At the LAK level, zinc-blende GaAs (F-43m) shows a bulk modulus K of 67 GPa. In experiments on it, the bulk modulus is 74.7 GPa.